Q: What does DFT (r2SCAN) give for ZnRuO4 [Cmmm]?
A: The bulk modulus is 180 GPa.